Within HSE06 hybrid DFT, a B substitutional on C next to a Mg substitutional on Si in 4H-SiC (4H polytype, charge 0, spin 1/2, on the hexagonal site of Si and the quasi-cubic site of C, about C1 symmetry, nucleus: C with 4 Si at 1.88 to 1.89 Å, 2.9 Å from the atom with the most spin) (remark: this charge is never the stable one) is found to have a smallest-magnitude principal value of the ¹³C hyperfine tensor of 5.26 MHz, a ¹³C hyperfine tensor eigenvalue with the second-largest absolute value of 5.47 MHz, an A(¹³C) principal value (largest in magnitude) of 24.9 MHz and a part of the ¹³C hyperfine constant a_iso due to core-electron spin polarization of -7.11 MHz.
Within HSE06 hybrid DFT, substitutional Mn in diamond (C) (charge 0, spin 1/2, about D2d symmetry, nucleus: C with 4 C at 1.54 to 1.55 Å, 2.96 Å from the atom with the most spin, mean of 4 alike) is found to have a smallest-magnitude principal value of the ¹³C hyperfine tensor of 0.75 MHz, a ¹³C hyperfine tensor eigenvalue with the second-largest absolute value of -1.79 MHz, an A(¹³C) principal value (largest in magnitude) of -2.10 MHz and a part of the ¹³C hyperfine constant a_iso due to core-electron spin polarization of 0.15 MHz.
A C substitutional on O next to a Mg substitutional on Zr in monoclinic ZrO2 (charge -1, spin 1/2, on the O site with 3 Zr at a mean 2.09 Å, about C1 symmetry, nucleus: C with 1 O at 1.40 Å, 3 Zr at 2.27 to 2.61 Å and 1 Mg at 2.50 Å, part of the defect and with the most spin) was studied in HSE06 hybrid DFT (remark: this charge is never the stable one), where its smallest-magnitude principal value of the ¹³C hyperfine tensor equals -11.2 MHz, its ¹³C hyperfine tensor eigenvalue with the second-largest absolute value equals -19.0 MHz, its A(¹³C) principal value (largest in magnitude) equals 147 MHz and its part of the ¹³C hyperfine constant a_iso due to core-electron spin polarization equals -62.1 MHz.
Within HSE06 hybrid DFT, C on O's site next to Si on Hf's site in HfO2 (space group Pca21) (charge -1, spin 1/2, on the O site with 4 Hf at a mean 2.18 Å, about C1 symmetry, nucleus: C with 1 Si at 1.86 Å and 3 Hf at 2.32 to 2.42 Å, part of the defect and with the most spin) (remark: this charge is never the stable one; the electron may be partly the host's own) is found to have a smallest-magnitude principal value of the ¹³C hyperfine tensor of -3.16 MHz, a ¹³C hyperfine tensor eigenvalue with the second-largest absolute value of -5.23 MHz, an A(¹³C) principal value (largest in magnitude) of 180 MHz and a part of the ¹³C hyperfine constant a_iso due to core-electron spin polarization of -71.2 MHz.
The C interstitial in Ge (at the measured lattice, charge +1, spin 1/2, about C2v symmetry, nucleus: C with 3 Ge at 1.86 to 1.95 Å, part of the defect and with the most spin) was studied in HSE06 hybrid DFT, where its smallest-magnitude principal value of the ¹³C hyperfine tensor equals 32.4 MHz, its ¹³C hyperfine tensor eigenvalue with the second-largest absolute value equals 32.8 MHz, its A(¹³C) principal value (largest in magnitude) equals 208 MHz and its part of the ¹³C hyperfine constant a_iso due to core-electron spin polarization equals -70.1 MHz.
Within HSE06 hybrid DFT, a Be substitutional on Al next to a C substitutional on N in AlN (charge +1, spin 1/2, about Cs symmetry, nucleus: C with 1 N at 1.53 Å, 1 Be at 1.85 Å and 3 Al at 1.94 to 2.23 Å, part of the defect and with the most spin) (remark: this charge is never the stable one) is found to have a smallest-magnitude principal value of the ¹³C hyperfine tensor of -12.3 MHz, a ¹³C hyperfine tensor eigenvalue with the second-largest absolute value of -13.3 MHz, an A(¹³C) principal value (largest in magnitude) of 145 MHz and a part of the ¹³C hyperfine constant a_iso due to core-electron spin polarization of -59.3 MHz.